{"formula": "Hf4MoN5", "sg": "R-3m", "xc": "PBE", "D(E) averaged from about 0.2 eV below to about 0.2 eV above EF [states/eV per atom]": 0.394}
{"formula": "MnNi3", "sg": "Pm-3m", "case": "+1.6% biaxial strain in the (110) plane", "xc": "PBE", "D(EF) [states/eV per atom]": 1.125, "Fermi velocity averaged over the Fermi surface [10⁵ m/s]": 2.431, "spin polarization near the Fermi level [%]": 6.55, "maximum spin magnetic moment on a single atom [μB]": 3.002, "observed": "unstrained MnNi3 (Pm-3m): ordered moment = 3.15 μB (for Mn, atomically ordered alloy, approximate value)"}
{"formula": "SnHf3O8", "sg": "Cmmm, no. 65", "xc": "HSE06", "calculated energy gap [eV]": 3.72}
{"formula": "carbon", "sg": "Fd-3m, no. 227", "xc": "r2SCAN", "remark": "without LO-TO splitting", "maximum zone-center phonon frequency (no LO-TO splitting) [cm-1]": 1323, "observed": "highest zone-centre phonon = 1332 cm⁻¹ (diamond, single crystal, T2g, Raman)"}
{"formula": "WTaSe4", "sg": "C2/m, no. 12", "case": "(100) biaxial strain, ε = -1.5%", "xc": "PBE+D3(BJ)", "cell length a [Å]": 26.04, "b-axis length [Å]": 3.304, "lattice parameter c [Å]": 5.724, "theoretical density [g cm⁻³]": 9.407, "mean nearest-neighbour (NN) spacing [Å]": 2.545, "minimum first-shell distance around W [Å]": 2.538, "observed": "unstrained W0.50Ta0.50Se2 (alloy, CdCl2 type, R-3m): density = 8.999 g/cm³ (powder, X-ray density)"}
{"formula": "AlInSb2", "sg": "Cm, no. 8", "xc": "r2SCAN", "D(E) averaged from about 0.2 eV below to about 0.2 eV above EF [states/eV per atom]": 0.400}
{"formula": "FeBi2LaO6", "sg": "R3, no. 146", "xc": "PET-OMat-S (machine-learned potential)", "remark": "without LO-TO splitting", "maximum zone-center phonon frequency (no LO-TO splitting) [cm-1]": 554}
{"formula": "ZnCd3S4", "sg": "P-43m, no. 215", "case": "(001) biaxial strain, ε = -0.5%", "xc": "PET-OMat-S (machine-learned potential)", "E_strain [meV per atom]": 0.224, "average in-plane stress (σxx + σyy)/2 (tensile > 0) [GPa]": -0.296}